* KCr(CO3)2 in R-3: r2SCAN+U site moments (Cr) 2.47 μB
* PdHgRbF6 in C2: DFT-r2SCAN site moments (Pd) 0.61 μB